## gas-phase DEA reaction WH2Cl3 + e⁻ → WH2Cl2⁻ + Cl
r2SCAN-D4//ωB97X-D3(BJ) results
remark: not checked against measurements; a structure keeps a stray imaginary mode
thermochemical threshold energy at 0 K: 2.02 eV

## TaSi2 [P6222], Ag on Si's site
optB86b-vdW on r2SCAN geometries results
remark: not checked against measurements
solution energy (against bulk Ag and bulk Si): 1.80 eV

## amorphous InGaZnO4 surface with an OH density of 6.9 nm⁻², etch step *Ga + *OH + HI(g) → *Ga-I + H2O(g) (HI turning OH into H2O, with its I going to Ga), 1.16 nm² slab cell
ωB97M-V//r2SCAN+rVV10 results
remark: not checked against measurements; one patch of a glass that a learned potential made; the surface is metastable, as it has a lower form
adsorption energy before reaction (negative if bound): -0.44 eV
reaction energy (from the separated reactants to the separated products): -1.01 eV
reaction energy (from the separated reactants to the adsorbed products, before desorption): -1.66 eV
desorption energy of the gaseous product: 0.65 eV

## (001)-oriented polar orthorhombic Hf0.5Zr0.5O2 (space group Pca2_1) between short-circuited (110)-oriented tungsten electrodes, 8 cation planes thick, ordered alloy, bcc W strained to fit the film, abrupt single-domain model, polarization counted from cubic fluorite, with Nb in place of all the outermost cations and 1/2 O added for each outermost cation at its top interface, polarized toward the top interface
PBEsol on r2SCAN+rVV10 geometries results
remark: not checked against measurements
shift of the top interface's electron barrier from the stoichiometric interface's: -0.32 eV

## unimolecular decomposition of NiCl2(PH3)(g) to NiCl(PH3)(g) and Cl(g)
B2GP-PLYP-D3(BJ)//ωB97X-D3(BJ) results
remark: not checked against measurements; the double hybrid and the other functionals disagree
bond dissociation energy at 0 K: 2.23 eV

## Al(CH3CH(CH2)CH3)2(N(CH3)2) adsorbed on Al-terminated γ-TiAl(110)
r2SCAN+rVV10//rev-vdW-DF2 results
remark: the same calculation in rev-vdW-DF2 missed its lab check; the slab's lower magnetic state isn't used
adsorption energy (negative if bound): -1.99 eV
formation energy (against Al(s), CH4(g), NH3(g) and H2(g)): 5.64 eV

## β-trisilicon tetranitride, hafnium dopant on a silicon site, charge -1, spin 1/2, about Cs symmetry, nucleus: Si with 4 N at 1.67 to 1.74 Å, 3.24 Å from the atom with the most spin
HSE results
remark: the isotropic part lacks core polarization
principal ²⁹Si hyperfine value (smallest in size): -12.7 MHz
principal ²⁹Si hyperfine value (middle in size): -12.8 MHz
principal ²⁹Si hyperfine value (largest in size): -15.8 MHz

## Al-terminated RuAl(210) surface, CsCl structure type, atomically flat and clean, single primitive cell in the surface plane, no lateral supercell
r²SCAN results
remark: not checked against measurements
fraction of electrons reflected into another band: 0.30

## gas-phase dissociative electron attachment e⁻ + BMe(OtBu) → B(OtBu) + CH3⁻
B2GP-PLYP-D3(BJ)//ωB97X-D3(BJ) results
remark: not checked against measurements
thermochemical threshold energy at 0 K: 2.38 eV

## H interstitial in an amorphous In-Zn mixed oxide (In:Zn = 2:1 by moles of metal), mean over samples
DD-PBE0 + transition-state theory with r2SCAN prefactors results
remark: a learned potential made the glass; the activation energy is too high, to judge by measurements
log10 of the defect's diffusivity in cm²/s (at 100 °C, Fermi level at the conduction band minimum, with trapping at charge -1): -18.8
log10 of the defect's diffusivity in cm²/s (at 200 °C, Fermi level at the conduction band minimum, with trapping at charge -1): -15.1
log10 of the defect's diffusivity in cm²/s (at 300 °C, Fermi level at the conduction band minimum, with trapping at charge -1): -12.7
log10 of the defect's diffusivity in cm²/s (at 400 °C, Fermi level at the conduction band minimum, with trapping at charge -1): -11.0

## gas-phase reaction Ag(dmap) + H2O → Ag(OH) + Hdmap, dmap: 1-dimethylamino-2-propoxo
ωB97M(2)//PBE0-D3(BJ) results
remark: not checked against measurements
reaction enthalpy at 298 K: 41.0 kJ/mol

## vacuum-separated HfO2 (-111) slab containing 5 cation layers and constructed from the monoclinic structure (space group P21/c), HCl adsorbed on both faces, 1 per 44 Å² on each
one-shot HSE06 on r2SCAN+rVV10 orbitals and geometries results
remark: not checked against measurements; sensitive to the arrangement of H; the k-mesh can miss a band edge
ionisation energy (mean of both faces): 7.95 eV
electron affinity (mean of both faces): 2.29 eV
computed band gap (counting any surface states): 5.66 eV